Calculated properties

| Crystal | Symmetry | Method | Theoretical E_gap [eV] |
|---|---|---|---|
| triclinic CsPbMnCl6 | P1 | HSE06 | 1.89 |
| Rb2CoO3 | Cmce | HSE06 | 3.09 |
| hexagonal LaRh3Pd2 | P6/mmm | HSE06 | 0.00 |
| BaAuF4 | I4/mcm | HSE06 | 2.99 |
| tetragonal La2Ni4Sb3As | P-4m2 | HSE06 | 0.00 |
| Na2MnU2(C2O4)6·4H2O | P-1 | HSE06 | 3.09 |
| monoclinic Na2ReF7 | C2/c | HSE06 | 3.68 |
| rhombohedral Cs6US6 | R-3 | HSE06 | 2.39 |
| RbKCeF6 | P-31c | HSE06 | 5.56 |
| trigonal Ti3VC2P2 | P3m1 | r2SCAN | 0.00 |
| triclinic C26H28CoN4O12 | P-1 | r2SCAN+rVV10 | 1.77 |
| orthorhombic RbZnAuS2 | Cmme | r2SCAN+rVV10 | 2.05 |
| orthorhombic LiEuBS3 | Pnma | HSE06 | 2.01 |
| triclinic CsHIF7 | P-1 | r2SCAN | 5.39 |
| rhombohedral Rb3U3SnSe8 | R-3m | HSE06 | 0.72 |
| monoclinic AuIn5Se8 | C2 | r2SCAN+rVV10 | 0.26 |